Computed values

Calculations on TiHfC in R3m (+1% biaxial strain in the (10-10) plane) with PBEsol yield a strain normal to the (10-10) plane of -0.522 %.
With PBEsol, we obtain for GaAu$_{4}$La$_{2}$Sb in R$\bar{3}$m (-2.4% biaxial strain in the (10-10) plane) a strain normal to the (10-10) plane of 4.920 %.
With PBEsol, we obtain for PbSnSe$_{2}$ in R$\bar{3}$m (-1.2% biaxial strain in the (10-10) plane) a strain normal to the (10-10) plane of 1.129 %.
With PBEsol, we obtain for AuCu$_{2}$Ag in P3m1 (+1.2% biaxial strain in the (10-10) plane) (remark: doubtful) a strain normal to the (10-10) plane of -1.149 %.
Calculations on delafossite copper tantalum nitride (+0.8% biaxial strain in the (10-10) plane) with r2SCAN yield a strain normal to the (10-10) plane of -0.464 %.
With PBEsol, we obtain for PdAu in R-3m (+1.5% biaxial strain in the (10-10) plane) a strain normal to the (10-10) plane of -1.647 %.
With PBE, we obtain for Zr$_{3}$Hf$_{2}$C$_{5}$ in R$\bar{3}$m (+1% biaxial strain in the (10-10) plane) a strain normal to the (10-10) plane of -0.503 %.
Calculations on ScAlN2 in R3m (+0.75% biaxial strain in the (10-10) plane) with PBEsol yield a strain normal to the (10-10) plane of -0.622 %.
With PBEsol, we obtain for NiCoSi$_{4}$ in R$\bar{3}$m (+2% biaxial strain in the (10-10) plane) a strain normal to the (10-10) plane of -1.589 %.
With PBE, we obtain for GaP (gallium(III) phosphide) in R$\bar{3}$m (-0.8% biaxial strain in the (10-10) plane) a strain normal to the (10-10) plane of 0.395 %.
With PBEsol, we obtain for Ti$_{2}$C (dititanium carbide) in R$\bar{3}$m (-1% biaxial strain in the (10-10) plane) a strain normal to the (10-10) plane of 0.571 %.
With PBE, we obtain for WTaC$_{2}$ in R$\bar{3}$m (-1.5% biaxial strain in the (10-10) plane) a strain normal to the (10-10) plane of 1.186 %.
With PBE, we obtain for Ti$_{4}$WC$_{5}$ in R$\bar{3}$m (+3% biaxial strain in the (10-10) plane) a strain normal to the (10-10) plane of -1.530 %.
Calculations on Cd$_{2}$AsI in R$\bar{3}$m (+2% biaxial strain in the (10-10) plane) with PBEsol yield a strain normal to the (10-10) plane of -1.790 %.
With PBEsol, we obtain for delafossite CuInO2 in R-3m (+1% biaxial strain in the (10-10) plane) a strain normal to the (10-10) plane of -1.018 %.
Calculations on TaW3C2 in P63/mmc (-2.25% biaxial strain in the (10-10) plane) with PBEsol yield a strain normal to the (10-10) plane of 2.597 %.
Calculations on InSc$_{2}$YN$_{4}$ in R$\bar{3}$m (-1% biaxial strain in the (10-10) plane) with PBEsol yield a strain normal to the (10-10) plane of 0.591 %.
With PBEsol, we obtain for AlGaPSb in R3m (-3% biaxial strain in the (10-10) plane) a strain normal to the (10-10) plane of 2.058 %.
With PBEsol, we obtain for ZrHfCs$_{4}$I$_{12}$ in R$\bar{3}$m (-1% biaxial strain in the (10-10) plane) a strain normal to the (10-10) plane of 0.727 %.
Calculations on NiPdPtFe in R3m (-2% biaxial strain in the (10-10) plane) with PBEsol yield a strain normal to the (10-10) plane of 1.848 %.
Calculations on ZnHg$_{4}$S$_{5}$ in R3m (-2.4% biaxial strain in the (10-10) plane) with PBE yield a strain normal to the (10-10) plane of 2.679 %.
Calculations on Al$_{3}$Ga$_{2}$As$_{5}$ in R3m (-3% biaxial strain in the (10-10) plane) with PBE yield a strain normal to the (10-10) plane of 1.911 %.
Calculations on InScN$_{2}$ in R$\bar{3}$m (-1% biaxial strain in the (10-10) plane) with PBE yield a strain normal to the (10-10) plane of 0.596 %.
Calculations on Zr$_{4}$C$_{3}$N in R$\bar{3}$m (+1.6% biaxial strain in the (10-10) plane) with PBE yield a strain normal to the (10-10) plane of -0.790 %.
With PBEsol, we obtain for Ta4MoC5 in R-3m (+1.5% biaxial strain in the (10-10) plane) a strain normal to the (10-10) plane of -1.034 %.
With PBEsol, we obtain for Al$_{3}$Ga$_{5}$P$_{4}$As$_{4}$ in R3m (+2% biaxial strain in the (10-10) plane) a strain normal to the (10-10) plane of -1.196 %.
Calculations on Ba$_{2}$PCl in R$\bar{3}$m (-1.5% biaxial strain in the (10-10) plane) with PBEsol yield a strain normal to the (10-10) plane of 1.095 %.
Calculations on CdHgSTe in R3m (-0.75% biaxial strain in the (10-10) plane) with PBEsol yield a strain normal to the (10-10) plane of 0.853 %.
Calculations on SrHfCu10 in P6/mmm (-0.75% biaxial strain in the (10-10) plane) with PBEsol (remark: doubtful) yield a strain normal to the (10-10) plane of 0.770 %.
With PBE, we obtain for norsethite MgBaC$_{2}$O$_{6}$ in R$\bar{3}$m (+1.5% biaxial strain in the (10-10) plane) a strain normal to the (10-10) plane of -0.849 %.
With PBE, we obtain for Nb$_{2}$Ti$_{3}$N$_{5}$ in R$\bar{3}$m (-3.6% biaxial strain in the (10-10) plane) a strain normal to the (10-10) plane of 3.074 %.
With PBEsol, we obtain for PdCo in R$\bar{3}$m (+0.75% biaxial strain in the (10-10) plane) a strain normal to the (10-10) plane of -0.636 %.